## YAu2Si2 [I4/mmm], (110) top surface, current along [1-11], single crystal with fully diffuse surfaces
r2SCAN + a Boltzmann size-effect model results
remark: not checked against measurements; its bulk resistivity comes from a calculation that missed its lab check
resistivity of a 5 nm wide square wire at 295 K: 47.9 μΩ·cm
resistivity of a 10 nm wide square wire at 295 K: 32.9 μΩ·cm
resistivity of a 20 nm wide square wire at 295 K: 25.2 μΩ·cm

## PtIn₂ [Fm-3m], (110) surface orientation, in-plane transport direction orthogonal to [1-10], no grain boundaries, purely diffuse surface scattering
r2SCAN + a Boltzmann size-effect model results
remark: not checked against measurements; its bulk resistivity comes from a calculation that missed its lab check
resistivity of a 5 nm wide square wire at 295 K: 23.8 μΩ·cm
resistivity of a 10 nm wide square wire at 295 K: 15.0 μΩ·cm
resistivity of a 20 nm wide square wire at 295 K: 10.4 μΩ·cm

## YNi2Si2 [I4/mmm], (100) top surface, current along [010], single crystal with fully diffuse surfaces
r2SCAN + a Boltzmann size-effect model results
remark: not checked against measurements; its bulk resistivity comes from a calculation that missed its lab check
resistivity of a 5 nm wide square wire at 295 K: 47.9 μΩ·cm
resistivity of a 10 nm wide square wire at 295 K: 34.2 μΩ·cm
resistivity of a 20 nm wide square wire at 295 K: 27.4 μΩ·cm

## Re3N [P-6m2], (11-20) top surface, current in that plane and perpendicular to [1-100], single crystal with fully diffuse surfaces
r2SCAN + a Boltzmann size-effect model results
remark: not checked against measurements; its bulk resistivity comes from a calculation that missed its lab check
resistivity of a 5 nm wide square wire at 295 K: 16.5 μΩ·cm
resistivity of a 10 nm wide square wire at 295 K: 13.5 μΩ·cm
resistivity of a 20 nm wide square wire at 295 K: 12.1 μΩ·cm

## NbS [P-6m2], J ∥ [-12-10] on (10-10), single crystal, Fuchs-Sondheimer-type diffuse surfaces with p = 0
r2SCAN + a Boltzmann size-effect model results
remark: not checked against measurements; its bulk resistivity comes from a calculation that missed its lab check
resistivity of a 5 nm wide square wire at 295 K: 43.3 μΩ·cm
resistivity of a 10 nm wide square wire at 295 K: 32.8 μΩ·cm
resistivity of a 20 nm wide square wire at 295 K: 27.7 μΩ·cm

## LaPd [Cmcm], (010) surface orientation, in-plane transport direction orthogonal to [100], no grain boundaries, purely diffuse surface scattering
r2SCAN + a Boltzmann size-effect model results
remark: not checked against measurements; its bulk resistivity comes from a calculation that missed its lab check
resistivity of a 5 nm wide square wire at 295 K: 32.2 μΩ·cm
resistivity of a 10 nm wide square wire at 295 K: 24.4 μΩ·cm
resistivity of a 20 nm wide square wire at 295 K: 20.7 μΩ·cm

## LiAg₂Al [Fm-3m], J ∥ [110] on (001), single crystal, Fuchs-Sondheimer-type diffuse surfaces with p = 0
r2SCAN + a Boltzmann size-effect model results
remark: not checked against measurements; its bulk resistivity comes from a calculation that missed its lab check
resistivity of a 5 nm wide square wire at 295 K: 23.1 μΩ·cm
resistivity of a 10 nm wide square wire at 295 K: 13.8 μΩ·cm
resistivity of a 20 nm wide square wire at 295 K: 9.09 μΩ·cm

## CaRh₂Ge₂ [I4/mmm], J ∥ [1-10] on (110), single crystal, Fuchs-Sondheimer-type diffuse surfaces with p = 0
r2SCAN + a Boltzmann size-effect model results
remark: not checked against measurements; its bulk resistivity comes from a calculation that missed its lab check
resistivity of a 5 nm wide square wire at 295 K: 63.5 μΩ·cm
resistivity of a 10 nm wide square wire at 295 K: 40.0 μΩ·cm
resistivity of a 20 nm wide square wire at 295 K: 28.0 μΩ·cm